Compound; Space group; Method; Magnetic moment [μB per atom]
Na2La3PS4; R-3m; r2SCAN; 0.00
AgRuO3; R-3c; r2SCAN; 0.00
Zn2BPN4; I-4; r²SCAN+rVV10; 0.00
Ba2VCl6; Fm-3m; PBE; 0.00
GdZnSi; P63/mmc; r2SCAN; 2.49
LiTaOS; R-3m; r2SCAN; 0.00
K2ZnS2; Ibam; HSEsol; 0.00
Li3NiCu5Ge3; P-6m2; r2SCAN; 0.00